Simulation summary

MgSn2F6 (Fm-3m) was studied in r2SCAN+rVV10, where its V/N equals 12.7 Å³/atom.
LiAuGe (F-43m) was studied in anisotropic Eliashberg theory in PBEsol, where its critical temperature within the anisotropic Migdal–Eliashberg formalism equals 2.1 K.